{"compound": "InGaZnO4 (amorphous)", "system": "O atom (of a hydroxyl; neighbours Ga at 1.93 Å (which has 3 O), In at 2.62 Å (6 O); H at 0.992 Å; 0.99 Å from the defect) at interstitial H (charge -1; as a hydroxyl; nearest metals Ga at 2.2 Å, Zn at 2.3 Å, Ga at 2.7 Å, Ga at 2.7 Å and In at 3.0 Å)", "method": "r²SCAN", "remark": "such values missed their lab check; a learned potential made the glass; metals trap two of the electrons, and in HSE06 such forms are almost never as stable as charge +1", "NQCC C_Q for ¹⁷O [MHz]": 5.61, "electric-field-gradient (EFG) asymmetry η": 0.56}
{"compound": "amorphous InGaO_x (In/Ga = 1/1)", "system": "O atom (bonded to 2 In and 1 Ga at 1.82 to 2.11 Å), pristine structure from quench run 3", "method": "LAK on r2SCAN geometries", "remark": "such values missed their lab check; a learned potential made the glass", "NQCC C_Q for ¹⁷O [MHz]": 5.37}
{"compound": "In2O3 (amorphous)", "system": "O atom (bonded to 4 In at 2.15 to 2.35 Å) (the higher in coupling of 2 such), pristine structure from quench run 1", "method": "r²SCAN", "remark": "such values missed their lab check; a learned potential made the glass", "NQCC C_Q for ¹⁷O [MHz]": 3.64, "electric-field-gradient (EFG) asymmetry η": 0.21}
{"compound": "amorphous In-Zn oxide (In:Zn = 1:3)", "system": "O atom (bonded to 2 In and 2 Zn; 2.72 Å from the defect) at interstitial H (charge -1; as H on metal; nearest metals Zn at 1.7 Å, Zn at 1.7 Å, In at 2.6 Å, Zn at 2.8 Å and Zn at 3.0 Å)", "method": "HSE06 on r2SCAN geometries", "remark": "such values missed their lab check; a learned potential made the glass; usually not the lowest form at this charge; includes a lasting rearrangement of the glass", "NQCC C_Q for ¹⁷O [MHz]": 3.31}